| Crystal | Case | Theory | Remark | Result |
|---|---|---|---|---|
| fcc Cu(100) with one adsorbed F atom per cell | 102 Å² surface cell | LAK + Boltzmann transport | the same calculation in r2SCAN missed its lab check | drift-momentum loss fraction 1 − p on electron scattering (specular = 0) 0.168; surface-scattering contribution to the resistivity–thickness product per surface, thick-film limit 1.91 μΩ cm nm; diffuse-scattering cross-section of a single defect 16.4 Å²; Δ(ρt) relative to the clean surface, per defect per nm² 1.87 μΩ cm nm |
| Si* on hcp Ru(112̄0), one adsorbate per cell | 80 Å² surface supercell | PBEsol + Boltzmann transport | the same calculation in r2SCAN missed its lab check | drift-momentum loss fraction 1 − p on electron scattering (specular = 0) 0.740; one surface's contribution to (ρ − ρ_0)d in a thick film, averaged over all current directions 5.73 μΩ cm nm; resistivity size-effect coefficient per surface, Δρ × t, thick-film limit, transport along [0001] 2.92 μΩ cm nm; resistivity size-effect coefficient per surface, Δρ × t, thick-film limit, transport along [11̄00] 8.54 μΩ cm nm; diffuse-scattering cross-section of a single defect 9.9 Å²; Δ(ρt) relative to the clean surface, per defect per nm² 0.76 μΩ cm nm |
| bcc Mo(211) with a single S adatom per supercell | 146 Å² surface supercell | LAK + Boltzmann transport | the same calculation in r2SCAN missed its lab check | drift-momentum loss fraction 1 − p on electron scattering (specular = 0) 0.520; one surface's contribution to (ρ − ρ_0)d in a thick film, averaged over all current directions 6.17 μΩ cm nm; resistivity size-effect coefficient per surface, Δρ × t, thick-film limit, transport along [11̄1̄] 5.48 μΩ cm nm; resistivity size-effect coefficient per surface, Δρ × t, thick-film limit, transport along [011̄] 6.87 μΩ cm nm; diffuse-scattering cross-section of a single defect 22.8 Å²; Δ(ρt) relative to the clean surface, per defect per nm² 2.71 μΩ cm nm |